Simulation summary

MgO, gallium on the magnesium site, charge +1, atom: Mg with 6 O at 2.08 to 2.20 Å, 4.2 Å from the defect | r2SCAN ΔSCF (remark: such values missed their lab check, which had only other elements; the frozen core may make Mg's shifts 10 to 20% too large) | Mg 2p BE shift vs. pristine crystal 0.44 eV | initial-state term of ΔEB(Mg 2p) (defective minus perfect crystal) 0.45 eV | ΔEB(Mg 2p) due to final-state effects (vs. the pristine host) -0.01 eV
TiSi2 (Strukturbericht C54), (101) twin boundary, Cl on Si site, substituting for Si 2.0 Å from the boundary plane, one solute atom per 0.80 nm², with a the shortest axis and c the longest | DFT (r2SCAN) (remark: not checked against measurements) | solute segregation energy, referenced to a substitutional site in bulk TiSi2 (negative values favour segregation) 0.35 eV